Computed values

- the reaction TiCpCl3* + AlH(CH3)2* → TiCpCl2* + AlH(CH3)2Cl* on Al-terminated γ-TiAl(110): harmonic transition-state theory on rev-vdW-DF2 (remark: this method missed its lab check on barriers; DFT didn't follow the whole path) log₁₀(k1/s⁻¹), forward step, per site with θ = 1 for each adsorbed reactant, T = 200 °C 6.9, log₁₀(k1/s⁻¹), forward step, per site with θ = 1 for each adsorbed reactant, T = 300 °C 7.7, log₁₀(k1/s⁻¹), forward step, per site with θ = 1 for each adsorbed reactant, T = 400 °C 8.3
- CCC* → C2* + C* on Al-terminated Al3Ta(110): harmonic transition-state theory on r2SCAN+rVV10//rev-vdW-DF2 (remark: the same calculation in rev-vdW-DF2 missed its lab check on barriers; the surface itself rearranges) log10 k_fwd (s⁻¹) at 200 °C -20.9, log10 k_fwd (s⁻¹) at 300 °C -14.9, log10 k_fwd (s⁻¹) at 400 °C -10.7, log10 of the site-normalized backward rate constant in s⁻¹ at unit coverages, 300 °C 5.3
- reaction iPr-dad* → CH3CH(CH3)NCHCHNC(CH3)CH3* + H* on Al/Co-terminated CoAl(110), iPr-dad: 1,4-diisopropyl-1,4-diazabutadiene: harmonic transition-state theory on r2SCAN+rVV10//rev-vdW-DF2 (remark: the same calculation in rev-vdW-DF2 missed its lab check on barriers; the slab's lower magnetic state isn't used) log10 k_fwd (s⁻¹) at 200 °C 7.5, log10 k_fwd (s⁻¹) at 300 °C 8.4, log10 k_fwd (s⁻¹) at 400 °C 9.0, log10 of the site-normalized backward rate constant in s⁻¹ at unit coverages, 300 °C 5.5, log10 of the reactive sticking coefficient at 300 °C 0.0
- H transfer from adsorbed CHCHCHC to the Si/Ti-terminated C54-TiSi2(131) surface (unit cell with a < b < c) to give CCHCHC* and H*: harmonic transition-state theory on RPBE//rev-vdW-DF2 log10 k_fwd (s⁻¹) at 200 °C 2.7, log10 k_fwd (s⁻¹) at 300 °C 4.5, log10 k_fwd (s⁻¹) at 400 °C 5.8, log10 of the site-normalized backward rate constant in s⁻¹ at unit coverages, 300 °C 8.8
- the reaction cyclo[C(CH2CH3)(O)CCHCHCHCH]* → cyclo[C(CH2CH3)(O)CCCHCHCH]* + H* on Mo(321): harmonic transition-state theory on optB88-vdW//rev-vdW-DF2 (remark: the same calculation in rev-vdW-DF2 missed its lab check on barriers) log10 k_fwd (s⁻¹) at 200 °C 6.9, log10 k_fwd (s⁻¹) at 300 °C 8.1, log10 k_fwd (s⁻¹) at 400 °C 9.0, log10 of the site-normalized backward rate constant in s⁻¹ at unit coverages, 300 °C 0.4
- *C2H5 → *CH3CH + *H on theta-CuAl2(001) (Al-terminated): harmonic transition-state theory on r2SCAN+rVV10//rev-vdW-DF2 (remark: the same calculation in rev-vdW-DF2 missed its lab check on barriers) log10 k_fwd (s⁻¹) at 200 °C -0.8, log10 k_fwd (s⁻¹) at 300 °C 1.5, log10 k_fwd (s⁻¹) at 400 °C 3.2, log10 of the site-normalized backward rate constant in s⁻¹ at unit coverages, 300 °C 0.8
- decomposition of surface-bound CH2OH to surface-bound CHOH and H on Ru(0001) with 3.9 coadsorbed O atoms per nm², 1.02 nm² cell: harmonic transition-state theory on r2SCAN+rVV10//rev-vdW-DF2 (remark: the same calculation in rev-vdW-DF2 missed its lab check on clean surfaces' barriers) log10 k_fwd (s⁻¹) at 200 °C 8.8, log10 k_fwd (s⁻¹) at 300 °C 9.5, log10 k_fwd (s⁻¹) at 400 °C 10.1, log10 of the site-normalized backward rate constant in s⁻¹ at unit coverages, 300 °C 7.0
- H2* + F* → HF* + H* on TiN (100), mixed N–Ti terminated surface: harmonic transition-state theory on RPBE//rev-vdW-DF2 (remark: freeing the products takes more than this barrier; DFT didn't follow the whole path; a reactant or product has no intact minimum) log₁₀(k1/s⁻¹), forward step, per site with θ = 1 for each adsorbed reactant, T = 200 °C -3.0, log₁₀(k1/s⁻¹), forward step, per site with θ = 1 for each adsorbed reactant, T = 300 °C -0.4, log₁₀(k1/s⁻¹), forward step, per site with θ = 1 for each adsorbed reactant, T = 400 °C 1.4